First-principles data

Crystal & System & Theory & Remark & Nitrogen-14 hyperfine interaction tensor eigenvalue closest to zero [MHz] & ¹⁴N principal hyperfine coupling constant (middle by magnitude) [MHz] & A(¹⁴N) principal value (largest in magnitude) [MHz] & Part of the ¹⁴N hyperfine constant a$_{iso}$ due to core-electron spin polarization [MHz] \\
\hline
wurtzite AlN & Sc replacing Al complexed with Zr replacing Al (Sc$_{\mathrm{Al}}$–Zr$_{\mathrm{Al}}$), charge 0, spin 1/2, about C1 symmetry, nucleus: N with 3 Al at 1.86 to 1.89 Å and 1 Zr at 2.12 Å, 2.12 Å from the atom with the most spin & DFT-HSE06 & - & 8.47 & 8.59 & 13.7 & -1.29 \\
cubic BN & Mg replacing B complexed with a B monovacancy (Mg$_{\mathrm{B}}$–V$_{\mathrm{B}}$), charge -1, spin 1/2, about C1 symmetry, nucleus: N with 4 B at 1.56 to 1.58 Å, 2.43 Å from the atom with the most spin & DFT-HSE06 & the ground state is unsure & 4.84 & 4.88 & 13.0 & -2.47 \\
wurtzite GaN & P replacing N complexed with P replacing N (P$_{\mathrm{N}}$–P$_{\mathrm{N}}$), charge +1, spin 1/2, about Cs symmetry, nucleus: N with 4 Ga at 1.92 to 1.96 Å, 3.3 Å from the atom with the most spin, mean of 2 alike & DFT-HSE06 & this charge is never the stable one & 5.04 & 5.07 & 14.3 & -3.06 \\
beta-Si$_{3}$N$_{4}$ & Os replacing Si (Os$_{\mathrm{Si}}$), charge -1, spin 1/2, about Cs symmetry, nucleus: N with 2 Si at 1.66 to 1.68 Å and 1 Os at 2.01 Å, 2.01 Å from the atom with the most spin, mean of 2 alike & DFT-HSE06 & - & -1.00 & -2.44 & 8.08 & -2.29 \\